{"compound": "Cu₂BeSnTe₄", "space_group": "I4̄", "method": "r2SCAN with spin-orbit coupling", "linear-in-k spin-splitting parameter of the conduction band edge from r²SCAN [eV Å]": 0.59, "Rashba-like share of the spin pattern at the bottom of the conduction band (r2SCAN meta-GGA) [%]": 66, "fraction of the CBM spin texture along a single axis (r2SCAN) [%]": 79, "overall single-axis fraction of the CBM spin texture (r2SCAN) [%]": 44, "valence-band-edge valley splitting calculated with r²SCAN [meV]": 0.000}